* galena (PbS), Be on the Pb site: HSE06 nearest-neighbour Be–S distance, charge state 0 2.03 Å, Be displacement from the ideal lattice site, charge state 0 1.27 Å